DFT results

We ran PBEsol on a neutral aluminum vacancy in AlIn3N2P2 (Amm2) (32-atom supercell, referenced to the pure elements) and found that its defect formation energy is 3.33 eV.

We ran HSE06 on a neutral O vacancy in BaRhBiO6 (P312) (27-atom cell, from the pure elements) (remark: doubtful: it includes the strain energy of another functional's geometry) and found that its defect formation energy is 0.84 eV.

When a neutral Pd vacancy (site 2 of 2) in Ti5Pd3 (P4/mmm) (32-atom cell, Ti-rich) is calculated with PET-MAD-S 1.6 (machine-learned potential), the defect formation energy is 1.11 eV.

We ran PBEsol on the neutral vanadium self-interstitial in VScP2O8 (C2/m) (36-atom supercell, referenced to the pure elements) and found that its defect formation energy is 1.59 eV.

We ran PBEsol on a neutral titanium-on-niobium antisite (site 2 of 5) in AlNb14Ti (P4/mmm) (32-atom supercell, referenced to the pure elements) and found that its defect formation energy is 0.06 eV.

We ran MACE-MPA-0 (machine-learned potential) on the neutral antimony self-interstitial in La3Sb (Pm-3m) (32-atom supercell, Sb-rich conditions) (remark: doubtful: the cell, or its vacuum, may be too small for this result) and found that its defect formation energy is 1.39 eV.

We ran r2SCAN on a neutral Pt vacancy (site 1 of 3) in Y2RhPt5 (Pbam) (32-atom cell, from the pure elements) and found that its defect formation energy is 1.69 eV.

We ran PBEsol on a neutral Pd-on-La antisite (18-fold site) in LaPdNi3B (P6/mmm) (36-atom cell, from the pure elements) and found that its defect formation energy is 1.56 eV.

We ran r2SCAN on a neutral niobium-on-aluminum antisite (site 2 of 4) in Al8NbHf3 (R3m) (48-atom supercell, referenced to the pure elements) and found that its defect formation energy is 0.59 eV.

We ran r2SCAN on a neutral scandium vacancy in Ga2Sc6O (Fm-3m) (36-atom supercell, referenced to the pure elements) and found that its defect formation energy is 0.92 eV.

When a neutral sodium vacancy in RuLuNaH6 (F-43m) (36-atom supercell, referenced to the pure elements) is calculated with MS-PBEl, the defect formation energy is 3.52 eV.

When a neutral cadmium vacancy (site 4 of 4) in Hg3Cd4MgS8 (P3m1) (48-atom supercell, referenced to the pure elements) is calculated with SevenNet-l3i5 (machine-learned potential), the defect formation energy is 3.17 eV.

We ran HSE06 on a neutral tin-on-hafnium antisite (13-fold site) in Sn2RhHf6 (P-62m) (27-atom supercell, referenced to the pure elements) (remark: doubtful: it includes the strain energy of another functional's geometry) and found that its defect formation energy is 1.32 eV.

We ran SOGGA on a neutral cobalt vacancy (site 1 of 3) in Co7V (P-6m2) (24-atom supercell, V-rich conditions) (remark: doubtful: it includes the strain energy of another functional's geometry) and found that its defect formation energy is 2.68 eV.

We ran SG4 on a neutral selenium vacancy (site 2 of 5) in Zn3Hg2Se5 (Cm) (30-atom supercell, referenced to the pure elements) (remark: doubtful: it includes the strain energy of another functional's geometry) and found that its defect formation energy is 1.68 eV.

When a neutral barium vacancy in monoclinic CuBa2Si2O7 (24-atom supercell, referenced to the pure elements) is calculated with r2SCAN, the defect formation energy is 9.67 eV.

We ran PBEsol on a neutral Pd-on-As antisite (8-fold site) in Pd2As (Cc) (36-atom cell, As-rich) and found that its defect formation energy is 2.32 eV.

We ran r²SCAN+SOC on a neutral xenon interstitial defect in Mg2Ca6Ba (P4/mmm) (36-atom supercell, referenced to the pure elements) (remark: doubtful: it includes the strain energy of another functional's geometry) and found that its defect formation energy is 2.22 eV.

When a neutral lanthanum vacancy (9-fold site) in PtLa8Ge5 (I-4) (28-atom supercell, referenced to the pure elements) is calculated with r²SCAN+SOC (remark: doubtful: it includes the strain energy of another functional's geometry), the defect formation energy is 3.09 eV.

When a neutral yttrium vacancy in YMg4Sr3 (P4/mmm) (32-atom supercell, referenced to the pure elements) is calculated with PBEsol, the defect formation energy is 1.29 eV.

We ran r²SCAN+rVV10 on a neutral As vacancy in BaGeAs2O8 (C2/m) (36-atom cell, from the pure elements) and found that its defect formation energy is 9.44 eV.

When a neutral hydrogen interstitial defect in Mo3WSe7Te (Pm) (24-atom supercell, referenced to the pure elements) is calculated with r2SCAN (remark: doubtful: it includes the strain energy of another functional's geometry), the defect formation energy is 1.09 eV.

We ran WC on a neutral As vacancy (site 3 of 5) in Ga5AlPAs5 (Cm) (36-atom cell, from the pure elements) (remark: doubtful: it includes the strain energy of another functional's geometry) and found that its defect formation energy is 3.18 eV.

When a neutral niobium vacancy in CuPtNb (P-6m2) (36-atom supercell, referenced to the pure elements) is calculated with HSE06 (remark: doubtful: it includes the strain energy of another functional's geometry), the defect formation energy is 3.47 eV.

We ran HSE06 on a neutral La-on-Pt antisite (site 4 of 4) in CaLa3Pt8 (R3m) (48-atom cell, from the pure elements) (remark: doubtful: it includes the strain energy of another functional's geometry) and found that its defect formation energy is 2.75 eV.

We ran r2SCAN on a neutral platinum-on-magnesium antisite in ZnCuPtY3Mg3 (P3) (27-atom supercell, referenced to the pure elements) and found that its defect formation energy is -1.40 eV.

When a neutral Al-on-Cu antisite in Cu2Al5 (R-3m) (49-atom cell, Al-rich) is calculated with HSE06 (remark: doubtful: it includes the strain energy of another functional's geometry), the defect formation energy is 0.17 eV.

We ran HSE06 on a neutral gallium vacancy (site 2 of 3) in Ga8AgMg2 (P4/mmm) (33-atom supercell, referenced to the pure elements) (remark: doubtful: it includes the strain energy of another functional's geometry) and found that its defect formation energy is 0.46 eV.

When a neutral gallium vacancy (5-fold site) in AlGa3Au4Sr2 (P-4m2) (30-atom supercell, referenced to the pure elements) is calculated with HSE06 (remark: doubtful: it includes the strain energy of another functional's geometry), the defect formation energy is 1.10 eV.

We ran vdW-DF-cx on a neutral molybdenum vacancy in Al6MoZr (P4/mmm) (32-atom supercell, referenced to the pure elements) (remark: doubtful: it includes the strain energy of another functional's geometry) and found that its defect formation energy is 1.35 eV.

We ran AM05 on a neutral boron interstitial defect in Ni7Co (P-6m2) (24-atom supercell, Ni-rich conditions) (remark: doubtful: it includes the strain energy of another functional's geometry) and found that its defect formation energy is 0.14 eV.

We ran PBEsol on a neutral sulfur vacancy (site 2 of 4) in AlAg2AsS4 (P1) (32-atom supercell, referenced to the pure elements) and found that its defect formation energy is 1.49 eV.